DFT results

With r²SCAN, we obtain for Mg2Pt5ZnSi2 (space group P4/mbm) an imaginary part of the dielectric constant due to interband transitions at 0.5 eV of 67, an imaginary part of the dielectric constant due to interband transitions at 0.75 eV of 39, an imaginary part of the dielectric constant due to interband transitions at 1 eV of 36, an imaginary part of the dielectric constant due to interband transitions at 1.25 eV of 25, an imaginary part of the dielectric constant due to interband transitions at 1.5 eV of 18 and an imaginary part of the dielectric constant due to interband transitions at 2 eV of 16.